beta-Zr2O(PO4)2 was studied in DFT-r2SCAN, where its hole Fröhlich mass equals 4.3 m_0 and its Fröhlich effective mass for electrons equals 2.7 m_0.

Within DFT-r2SCAN, tetragonal Cs3NiF7 in #127 (remark: The zero-point shift is larger than 1.5 eV, far beyond any that we have tested, so it's doubtful; By 300 K the gap moves by over half of itself, which is too much for a theory of second order) is found to have a hole Fröhlich mass of 5.4 m_0.

orthorhombic Al4CO4 in #36 was studied in DFT-r2SCAN, where its hole Fröhlich mass equals 8.6 m_0 and its Fröhlich effective mass for electrons equals 0.40 m_0.

Within DFT-r2SCAN, tetragonal ordered Cd0.5Zn0.5Te in #115 is found to have a hole Fröhlich mass of 0.41 m_0 and a Fröhlich effective mass for electrons of 0.10 m_0.

Within DFT-r2SCAN, tetragonal AgZn2AlS4 in #121 is found to have a hole Fröhlich mass of 1.2 m_0 and a Fröhlich effective mass for electrons of 0.22 m_0.

Within DFT-r2SCAN, monoclinic Li2SrNiH6 in #12 is found to have a hole Fröhlich mass of 0.69 m_0 and a Fröhlich effective mass for electrons of 0.80 m_0.

rhombohedral LiSr3TaO6 in #167 was studied in DFT-r2SCAN, where its hole Fröhlich mass equals 3.3 m_0 and its Fröhlich effective mass for electrons equals 1.1 m_0.

α-ZnP2 was studied in DFT-r2SCAN, where its hole Fröhlich mass equals 0.59 m_0 and its Fröhlich effective mass for electrons equals 1.6 m_0.

delafossite CuInO2 was studied in DFT-r2SCAN, where its hole Fröhlich mass equals 4.1 m_0 and its Fröhlich effective mass for electrons equals 0.50 m_0.

Within DFT-r2SCAN, cubic SrF2 in #225 is found to have a hole Fröhlich mass of 3.4 m_0 and a Fröhlich effective mass for electrons of 0.53 m_0.

rhombohedral NaErS2 in #166 was studied in DFT-r2SCAN, where its hole Fröhlich mass equals 0.84 m_0 and its Fröhlich effective mass for electrons equals 0.59 m_0.

monoclinic MgZn2O3 in #9 was studied in DFT-r2SCAN, where its hole Fröhlich mass equals 2.9 m_0 and its Fröhlich effective mass for electrons equals 0.27 m_0.

Within DFT-r2SCAN, rhombohedral SbSiTe3 in #148 is found to have a hole Fröhlich mass of 1.0 m_0 and a Fröhlich effective mass for electrons of 0.15 m_0.

Within DFT-r2SCAN, triclinic Lu4Hf3O12 in #2 is found to have a hole Fröhlich mass of 5.3 m_0 and a Fröhlich effective mass for electrons of 1.4 m_0.

Within DFT-r2SCAN, scheelite ZrGeO4 is found to have a hole Fröhlich mass of 3.7 m_0 and a Fröhlich effective mass for electrons of 1.3 m_0.

Within DFT-r2SCAN, B1 ZnO is found to have a hole Fröhlich mass of 1.2 m_0 and a Fröhlich effective mass for electrons of 0.22 m_0.

Within DFT-r2SCAN, Zn4SeS3 in P-43m is found to have a hole Fröhlich mass of 0.73 m_0 and a Fröhlich effective mass for electrons of 0.18 m_0.

Within DFT-r2SCAN, sphalerite-type CdSe is found to have a hole Fröhlich mass of 0.66 m_0 and a Fröhlich effective mass for electrons of 0.095 m_0.

CuAu-type CuInS2 was studied in DFT-r2SCAN, where its hole Fröhlich mass equals 0.81 m_0 and its Fröhlich effective mass for electrons equals 0.086 m_0.

Within DFT-r2SCAN, paracostibite CoSbS is found to have a hole Fröhlich mass of 0.51 m_0 and a Fröhlich effective mass for electrons of 0.59 m_0.

cubic ordered Mg0.75Cd0.25Se in #215 was studied in DFT-r2SCAN, where its hole Fröhlich mass equals 1.3 m_0 and its Fröhlich effective mass for electrons equals 0.20 m_0.

Within DFT-r2SCAN, orthorhombic ordered Sn0.75Ge0.25O2 in #71 is found to have a hole Fröhlich mass of 1.5 m_0 and a Fröhlich effective mass for electrons of 0.23 m_0.

CuAu-ordered Ga0.5Al0.5As was studied in DFT-r2SCAN, where its hole Fröhlich mass equals 0.46 m_0 and its Fröhlich effective mass for electrons equals 0.17 m_0.

trigonal BaSb2O6 in #162 was studied in DFT-r2SCAN, where its hole Fröhlich mass equals 3.3 m_0 and its Fröhlich effective mass for electrons equals 0.44 m_0.